At the SevenNet-0 (machine-learned potential) level, Li2NbBiO6 (R-3, rhombohedral) shows a formation energy from the elements of -1.83 eV atom⁻¹.